Simulation summary

When an In atom (neighbours O at 2.03, 2.13, 2.18 and 2.20 Å; nearest metal Zn at 3.03 Å; 1.82 Å from the defect) with the most spin in its sphere at an O vacancy (charge +1; the missing O was bonded to 2 In, 1 Ga and 1 Zn; nearest metals In at 1.8 Å, In at 2.1 Å, Ga at 2.1 Å, Zn at 2.7 Å and In at 3.1 Å) in amorphous form of InGaZnO₄ is calculated with HSE06 on r2SCAN geometries (remark: not checked against measurements; a learned potential made the glass; this method's Ga and In couplings were 30 to 70% too small in two measured radicals; the isotropic part lacks core polarization), the ¹¹⁵In isotropic hyperfine coupling constant is 2613 MHz, the principal ¹¹⁵In hyperfine coupling constant of least magnitude is 2534 MHz, the ¹¹⁵In A-tensor principal value (middle by absolute value) is 2540 MHz and the principal ¹¹⁵In hyperfine coupling constant of greatest magnitude is 2765 MHz.